Computed values

crystal	symmetry	system	experiment	theory	remark	result
Nb2Se3	P21/m	(010)-oriented surface, 6.9 Å slab	-	RPBE	-	workfunction 4.74 eV
ordered Mg0.6Zn0.4O	R-3m	V_{Mg}^{0} defect (site 2 of 2), vs. pure elements, 40 atoms/cell	-	PET-OMat-S+D3(BJ) (machine-learned potential)	-	defect formation enthalpy ΔH_f 7.68 eV
HfZrO2STe	P21	-	-	DFT (LDA)	-	electron effective mass 0.76 m_0
GaGe8Si3	P1	far pair	-	PW91	doubtful: it includes the strain energy of another functional's geometry	defect–defect interaction energy (negative if attractive) -0.042 eV
WS2	-	V_{W}^{0} defect in a sheet, supercell of 36 atoms, under tungsten-rich conditions	-	DFT-PBE	-	defect formation enthalpy ΔH_f 6.52 eV
TiNbO4	I-4m2	(100) surface, 7.8 Å film	-	BLYP	-	DOS near E_F (about ±0.2 eV) 0.392 states/eV per atom; maximum spin magnetic moment on a single atom 0.004 μ_B
PdP2	C2/c	-	-	DFT-PBEsol	-	computed minimum direct band gap 0.713 eV
WCr2Si6	C222	(001)-oriented surface, 12.8 Å slab	-	DFT-PBEsol	doubtful	workfunction 4.36 eV
phenacite-type Ge3N4	-	-	-	DFT-PBEsol	-	computed width of the largest electronic gap close to E_F 2.126 eV; computed energy of the lowest unoccupied state relative to the highest occupied state 2.126 eV
Na3AsS4	I-43m	-	-	DFT (LDA)	doubtful: it includes the strain energy of another functional's geometry	ΔH_f -0.84 eV per atom
Si2CGe	P3m1	-	-	DFT-PBEsol	-	lattice constant a 3.421 Å; unit-cell edge length c 5.957 Å
Mo2WO9	Cmmm	-	-	PET-OMAD-S (machine-learned potential)	-	arithmetic mean of the Voigt and Reuss shear moduli 105.2 GPa; Hill-averaged Young's modulus 261.4 GPa; largest normal-mode wavenumber at the simulation cell's Brillouin-zone center 928.5 cm-1; VRH Poisson's ratio 0.243; polycrystalline P-wave velocity 8.024 km s⁻¹; polycrystalline shear wave velocity 4.678 km s⁻¹
PbBrI	R3m	sheet, 2 layers	-	HSE06@PBE	doubtful	IP 6.87 eV
Pd6Ge2Si	P3	Al substituting for Ge (9-fold site), 1 in 6	-	PET-MAD-S 1.6 (machine-learned potential)	-	substitutional energy -0.81 eV
GeSi2N4	Pm	neutral N vacancy (site 5 of 8), 28-atom cell, from the pure elements	-	DFT-PBE	doubtful: it includes the strain energy of another functional's geometry	defect formation enthalpy ΔH_f 4.12 eV
CuGa2SiN4	P-6m2	(11-20)-oriented surface, 8.0 Å slab	-	DFT-PBE	doubtful: it includes the strain energy of another functional's geometry	surface energy per unit area 1.38 J/m2
Si6C5Ge	Cm	Ga substituting for Si (site 2 of 6), 16.7% Ga	-	WC	-	DOS near E_F (about ±0.4 eV) 0.088 states/eV per atom
Ba2N	R-3m	-	-	DFT (LDA)	-	ΔH_f -0.86 eV per atom
AlGa2As3	P3m1	-	-	r²SCAN+D3(BJ)	doubtful: it includes the strain energy of another functional's geometry	ΔH_f -0.49 eV per atom
Hf3S4Se2	-	Br substituting for S (site 3 of 4) in a sheet, 1 in 12	-	WC	doubtful	total spin magnetic moment of the cell 0.013 μ_B; maximum spin magnetic moment on a single atom 0.001 μ_B
MgZnSe2	P3m1	-	-	PBE0@PBE	-	computed bandgap energy 3.40 eV
ZrSiC2	P3m1	(11-20)-oriented surface, 6.6 Å slab	-	DFT-PBEsol	-	average nearest-neighbor distance 1.942 Å; film thickness (nucleus to nucleus) 4.996 Å; minimum distance between any two atoms 1.777 Å
rock-salt AgCl	-	(001)-oriented surface, 22.2 Å slab	AgCl (Fm-3m): ionisation energy = 6 eV (photoemission threshold)	PBE0@PBE	-	IP 7.04 eV
MoAs2	I4/mmm	(100)-oriented surface, 5.0 Å slab	-	RPBE	doubtful: it includes the strain energy of another functional's geometry	surface energy per unit area 0.72 J/m2